Computed values

compound	symmetry	system	functional	volume [Å³ per atom]
Cd5SSe5Zn	R3, rhombohedral	(0001)-plane biaxial strain: +1%	HSE06	27.7
MgSr5	P-62m, hexagonal	-	MACE-MPA-0 (machine-learned potential)	48.4